| Crystal | Space group | Case | Functional | ΔHf [eV/atom] |
|---|---|---|---|---|
| Ru₂CaGeSi | P4/nmm | - | r2SCAN | -0.7 |
| NiScB₂ | Pnma | treated as non-magnetic | r2SCAN | -0.6 |